Simulation summary

clean AlN(000-1) with a 2×2 Al-adatom reconstruction, reaction HCl(g) → Cl* + H* (dissociative adsorption; Cl goes to the Al adatom and H to the N rest atom) at an adatom and the nearest rest atom (bare Al and bare N), lateral cell area of 1.00 nm² by RPBE//r2SCAN+rVV10 (remark: not checked against measurements) => reaction energy (from the separated reactants to the product) -3.81 eV
4H-SiC, gallium at the silicon position paired with vanadium at the silicon position, 4H polytype, charge -1, spin 1/2, on the hexagonal site of Si and the quasi-cubic site of Si, about Cs symmetry, nucleus: Si with 4 C at 1.84 to 1.90 Å, 3.12 Å from the atom with the most spin, mean of 2 alike by DD-PBE0 on HSE06 geometries => net spin on the atom (in its Voronoi cell) 0.007 electrons
bilayer of a-Al2O3 on top of a-InGaZnO4, O atom (bonded to 1 Zn at 1.99 Å and 3 In at 2.15 to 2.22 Å; 3.2 Å from the defect's centre; 3.0 Å into the amorphous InGaZnO4 from the interface) at an O vacancy with added N (charge +1; 0.1 Å into the amorphous InGaZnO4 from the interface) in a stack by HSE06 ΔSCF (remark: atoms' shifts narrowly missed their lab check; one small model of the interface; includes a wider rearrangement of the stack) => core-level O 1s binding-energy shift (relative to the same atom without the defect) 0.14 eV
ferroelectric LiNbO3, silver at the niobium position (Ag_Nb) by G₀W₀@r2SCAN + r2SCAN relaxation energies (remark: less sure for a partly filled d or f shell; the host's gap is unsure; not converged with the cell's size; not checked against measurements) => transition level above valence band (+3/0) 0.96 eV, transition level above valence band (-3/-4) 3.21 eV
tetragonal MgZnSe2 in P-4m2, no. 115, aluminum at an interstitial site (Al_i), alloy with ordered site occupancies by r2SCAN+rVV10 (remark: the spin is unsure; a lower state may be missing) => unpaired electrons (charge +3) 0.0, unpaired electrons (charge +1) 0.0, unpaired electrons (charge 0) 1, unpaired electrons (charge -1) 0.0, local moment on the Al atom (charge 0, in its PAW sphere) 0.11 μB
amorphous In-Zn oxide (In:Zn = 1:1), O atom (bonded to 2 In and 2 Zn; to 2 In and 1 Zn without the defect; 2.70 Å from the defect) at an O vacancy with one H 2.2 Å away (charge -1; as H on metal; the missing O was bonded to 2 In and 1 Zn; the metals nearest to the vacant site are Zn at 1.7 Å, In at 1.7 Å, In at 1.9 Å, Zn at 3.1 Å and Zn at 3.5 Å) by LAK on r2SCAN geometries (remark: such values missed their lab check; a learned potential made the glass; it may ionize in a larger cell; metals trap two of the electrons, and in HSE06 such forms are almost never as stable as charge +1) => quadrupole coupling C_Q of ¹⁷O -2.74 MHz
H grain boundary diffusion along the Σ9 (114)[1-10] symmetric tilt boundary in fcc Rh by RPBE (remark: the same calculation in r2SCAN missed its lab check) => activation energy including any defect formation (along [1-10]) 0.15 eV, activation energy including any defect formation (along [22-1]) 0.57 eV, activation energy in the easiest direction minus the bulk's -0.22 eV, activation energy in the easiest direction minus the bulk's, plus the segregation energy -0.40 eV
a regular Hf atom (as a self-trapping site) near the interface of HfO2/SiO2 on Si0.75Ge0.25(001) strained to Si, 0.7 Å into the amorphous SiO2 from interface 2, the first interface of SiO2 with HfO2, at a site bonded to 5 O by HSE06 (remark: one site in one model; one charge is only metastable; this method missed its lab check; includes rebonding) => vertical level above valence band of Si0.75Ge0.25 (charge -1 to 0) 0.03 eV, relaxation energy after the vertical transition (charge -1 to 0) 1.40 eV, mass-weighted displacement ΔQ between the charge states (0/-1) 6.4 amu^½ Å
bare monoclinic-phase HfO2 (001) substrate, F atom (in C4F4; bonded to C; F-C 1.34 Å; one of 2 alike) of reacted hexafluorobutadiene (split into C4F4 (on Hf and O) and 2 × F (on Hf)), θ = 0.95 nm⁻² by PBEsol ΔSCF on r2SCAN+rVV10 geometries (remark: not checked against measurements; the surface is metastable, as it has a lower form; other products may be lower) => core-level F 1s binding-energy shift (relative to F bonded to C in gaseous C4F6, a weighted mean over 6 such atoms) -1.55 eV
interstitial O near the a-Al2O3/a-InGaZn4O7 interface, 6.7 Å into a-InGaZn4O7 from interface 1, q = +2: 2 O neighbours, q = -2: 1 Ga + 1 In + 2 Zn neighbours by TASK (remark: one site in one model; one charge is only metastable; the glass itself may hold the carrier; the same calculation in HSE06 missed its lab check) => transition level above valence band of amorphous InGaZn4O7 (+2/+1) -0.31 eV, transition level above valence band of amorphous InGaZn4O7 (+2/0) -0.10 eV
Si3Ge (P-4m2) doped with indium to 1.9×10²⁰ cm⁻³ (0.521% of the silicon sites), chemically ordered alloy, supercell of neutral dopants, mm2 dopant site with 2 Si and 2 Ge nearest neighbors, lattice constants from undoped r2SCAN, SOC not included by TASK on r2SCAN geometries (remark: not checked against measurements; another form is close in energy, and other methods may prefer it; the mass is rough, as the band is strongly mixed) => band velocity relative to the undoped band's (corrected for the array's band folding, at the Fermi surface) 0.92
SiCl4 adsorbed on Ru/Si-terminated CsCl-type RuSi(110) precovered with 16.5 Ru per nm², lateral cell area: 0.97 nm² by RPBE//rev-vdW-DF2 (remark: the same calculation in rev-vdW-DF2 missed its lab check on clean surfaces; the program warned about an electronic state; it binds differently on the clean surface) => change in adsorption energy from the clean surface (positive if weaker) 0.03 eV
diffusive transport of phosphorus along the Σ3[1-10](111) symmetric tilt GB in molybdenum (bcc) by r2SCAN (remark: this method missed its lab check) => energy of the substitutional P above the most stable state of P there 0.02 eV, energy of the P interstitial or interstitialcy above the most stable state of P there 0.00 eV
free-standing (100) slab of antipolar orthorhombic (Pbca) Hf0.5Zr0.5O2 with 6 cation layers, indexing cell 10.0 × 5.2 × 5.1 Å, alternate-plane Hf/Zr order, adsorbate per face: 2 O as peroxide per 27 Å² by r2SCAN+rVV10 (remark: not checked against measurements) => surface stress along the cell's 5.06 Å edge (positive if tensile) -1.80 N/m, surface stress perpendicular to the cell's 5.06 Å edge (positive if tensile) -0.23 N/m, magnitude of the shear surface stress along the cell's 5.06 Å edge 0.00 N/m
amorphous phase of In-Ga-Zn-O with 1:2:1 cation stoichiometry, In atom (bonded to 4 O; to 5 O without the defect; 2.75 Å from the defect) at an O vacancy (charge +2; the missing O was bonded to 1 In, 1 Ga and 1 Zn; nearest metals Zn at 2.5 Å, In at 2.8 Å, Ga at 2.9 Å, Ga at 3.2 Å and Zn at 3.3 Å) by HSE06 on r2SCAN geometries (remark: such values missed their lab check, which had only other elements; a learned potential made the glass) => quadrupole coupling C_Q of ¹¹⁵In -284 MHz
a-Ga-Zn-O (cation ratio Ga:Zn = 2:1), O atom (neighbours Ga at 1.86 Å (which has 4 O), Zn at 1.91 Å (4 O), Zn at 1.91 Å (4 O); 2.39 Å from the defect) at an O vacancy holding one H (charge +1; as H on metal; the missing O was bonded to 2 Ga and 2 Zn; nearest metals Zn at 1.9 Å, Ga at 1.9 Å, Zn at 2.4 Å, Ga at 2.4 Å and Zn at 3.4 Å) by LAK on r2SCAN geometries (remark: such values missed their lab check; a learned potential made the glass) => quadrupole coupling C_Q of ¹⁷O 5.38 MHz, field-gradient asymmetry η 0.22
amorphous In-Ga oxide (In:Ga = 2:1), In atom (neighbours O at 2.11, 2.15, 2.21, 2.26 and 2.26 Å; H at 1.85 Å; nearest metal Ga at 3.01 Å; 1.85 Å from the defect) at an O vacancy holding one H (charge -1; as H on metal; the missing O was bonded to 2 In and 1 Ga; nearest metals In at 1.9 Å, In at 2.0 Å, Ga at 2.8 Å, In at 3.4 Å and In at 3.4 Å) by HSE06 on r2SCAN geometries (remark: such values missed their lab check, which had only other elements; a learned potential made the glass; it may ionize in a larger cell; metals trap two of the electrons, and in HSE06 such forms are almost never as stable as charge +1; includes a lasting rearrangement of the glass) => quadrupole coupling C_Q of ¹¹⁵In 236 MHz, field-gradient asymmetry η 0.45
iodine-passivated Si(100)-2×1 surface with one iodine atom on each dimer atom, etch step (*Si)2(*SiI)SiI + Cl2(g) → (*Si)2SiICl + *SiICl (Cl2 breaking the Si-Si dimer bond), 1.18 nm² slab model by rev-vdW-DF2//r2SCAN+rVV10 (remark: not checked against measurements; includes the strain of a crowded layer) => adsorption energy before reaction (negative if bound) -0.27 eV, reaction energy (from the separated reactants to the product) 0.11 eV, reaction energy (from the separated reactants to the product, at the best site found) -0.44 eV
GaAlSb2 in P-4m2, Ir on Ga's site, an ordered alloy, with the pure elements as reservoirs by r2SCAN+rVV10 with HSE06 band edges (remark: a lower state may be missing; not checked against measurements) => formation energy with Fermi level in mid gap 2.28 eV, most stable charge with Fermi level in mid gap 0.00 e
a-In-Zn-O (cation ratio In:Zn = 5:1), O atom (neighbours In at 2.08 Å (which has 5 O), In at 2.11 Å (5 O), In at 2.27 Å (6 O), In at 2.27 Å (5 O)), undefected host, quenched structure no. 2, broadening width 1 eV, energies corrected to reproduce the experimental peak in ZnO by r2SCAN with a full core hole (remark: not checked against measurements; a learned potential made the glass) => peak cross-section of the O K-edge absorption (1st of 3 peaks) 1.20 Mb, peak cross-section of the O K-edge absorption (2nd of 3 peaks) 0.83 Mb, peak cross-section of the O K-edge absorption (3rd of 3 peaks) 0.69 Mb
clean (100) facet of the cubic polymorph of TaN (distorted structure), C atom (bonded to 2 H and 2 C) of intact adsorbed EtCOOH, θ = 0.65 nm⁻² by RPBE ΔSCF on r2SCAN+rVV10 geometries (remark: not checked against measurements; the thin slab distorts; the surface is metastable, as it has a lower form; the slab is probably too thin, so it may be 0.4 eV off; at best metastable, as a reacted form is lower; the hole is probably overscreened in this small cell) => core-level C 1s binding-energy shift (relative to C bonded to 2 H and 2 C in gaseous EtCOOH, after adding the adsorbate-free surface's work function) -2.09 eV
P substituting for Si at the coincidence interface of C54 TiSi2(001) with two sheets of graphene, one solute atom per 0.59 nm², matched at 1:4 surface cells, rotated by 0.1°, graphene strained by -2.8% and -3.4%, with a the shortest axis and c the longest by RPBE+D4 (remark: the same calculation in r2SCAN missed its lab check; an idealized interface, with no sites tried inside the graphene; the fracture surfaces are metastable) => Rice-Wang change in the work of separation per solute atom (negative if embrittling) (solute on the TiSi2 fracture surface) 0.07 eV
clean Cu(111), C atom (bonded to 3 H and C; one of 2 alike) of intact adsorbed 3-hexyne, θ = 0.67 nm⁻² by RPBE ΔSCF on r2SCAN+rVV10 geometries (remark: its lab check passed, but had no case like this) => core-level C 1s binding energy (from the Fermi level, calibrated to one measured line) 284.58 eV
gaseous Mg(EtCp)(NH2), name: amido(ethylcyclopentadienyl)magnesium by binary-encounter-Bethe (BEB) theory on Hartree-Fock orbitals with an ωB97M-V threshold (remark: not checked against measurements) => electron-impact ionization rate coefficient (Maxwellian electrons, kT = 2 eV) 9.4e-16 m³/s, electron-impact ionization rate coefficient (Maxwellian electrons, kT = 3 eV) 5.9e-15 m³/s, electron-impact ionization rate coefficient (Maxwellian electrons, kT = 5 eV) 3.2e-14 m³/s, electron-impact ionization rate coefficient (Maxwellian electrons, kT = 10 eV) 1.5e-13 m³/s